At the r²SCAN level, cubic Al3Sc (scandium trialuminide) (space group Pm-3m) (L12 structure, in hydrostatic tension) shows an interatomic distance of the Al-Al neighbours stretched most by the load at an average linear strain of 10% of 3.176 Å.
According to r²SCAN, cubic PtAl2 (platinum dialuminide) (space group Fm-3m) (fluorite-type structure, in shear on (111) along [-1-12], other stresses relaxed) has a length of the most stretched Al–Al bond at 0% shear strain of 2.949 Å, a length of the most stretched Al–Al bond at 1.4% shear strain of 2.981 Å, a length of the most stretched Al–Al bond at 3.5% shear strain of 3.030 Å, a length of the most stretched Al–Al bond at 7% shear strain of 3.129 Å and a length of the most stretched Al–Al bond at 8.8% shear strain of 3.187 Å.
At the r²SCAN level, VAl3 (space group I4/mmm) (D022 structure, in shear on (010) along [100], other stresses relaxed) shows a length of the most stretched Al–Al bond at 0% shear strain of 2.646 Å, a length of the most stretched Al–Al bond at 1.4% shear strain of 2.665 Å, a length of the most stretched Al–Al bond at 3.5% shear strain of 2.695 Å, a length of the most stretched Al–Al bond at 7% shear strain of 2.749 Å, a length of the most stretched Al–Al bond at 10.5% shear strain of 2.808 Å and a length of the most stretched Al–Al bond at 14% shear strain of 2.871 Å.